DFT results

At the HSE06+D3(BJ)//r2SCAN+rVV10 level, a 4-atom Sb cluster on bare β-Si3N4(0001) (unreacted with the surface) (remark: the same calculation in r2SCAN+rVV10 missed its lab check; the surface is metastable, as it has a lower form; the flat form isn't level) shows an energy of the heaped or upright form less the flat-lying form of -1.86 eV. According to PBEsol, Au_6 cluster supported on a MoTe<sub>2</sub> monolayer (unreacted with the surface) (remark: the same calculation in r2SCAN+rVV10 missed its lab check; the flat form isn't level) has an energy of the heaped or upright form less the flat-lying form of -0.02 eV. At the HSE06+D3(BJ)//r2SCAN+rVV10 level, an adsorbed Pd6 cluster on otherwise adsorbate-free wurtzite ZnO(10-10) (unreacted with the surface) (remark: the same calculation in r2SCAN+rVV10 missed its lab check) shows an energy of the heaped or upright form less the flat-lying form of -0.34 eV. At the rev-vdW-DF2 level, a 4-atom Nb cluster on bare monoclinic HfO2(-111) (unreacted with the surface) (remark: the same calculation in r2SCAN+rVV10 missed its lab check) shows an energy of the heaped or upright form less the flat-lying form of 0.34 eV. According to PBEsol, Bi3 on θ-TaN(0001) terminated by a full NH layer in place of the next N (unreacted with the surface) (remark: the same calculation in r2SCAN+rVV10 missed its lab check; an idealized termination) has an energy of the heaped or upright form less the flat-lying form of 0.21 eV. According to PBEsol, a 3-atom Mg cluster on 4H-SiC(0001), with one H on each top Si atom (unreacted with the surface) (remark: the same calculation in r2SCAN+rVV10 missed its lab check) has an energy of the heaped or upright form less the flat-lying form of 0.18 eV. According to r2SCAN+rVV10, Re_2 cluster adsorbed on Ag(111) (unreacted with the surface) (remark: this method missed its lab check) has an energy of the heaped or upright form less the flat-lying form of 1.10 eV.